formula; space group; system; method; remark; result
Sr₄Mn₃Ge₃O₁₅; P6₃/m, hexagonal; (10-10) slab, terminated by 2 O over 2 Mn; r2SCAN; -; workfunction 5.10 eV
wurtzite AlN; P63mc; Li on Al's site next to Li on Al's site; HSE06; "Li_Al–Li_Al(-4) may not be converged; Li_Al–Li_Al can rearrange into a lower defect"; total magnetic moment in charge state -4 0 μB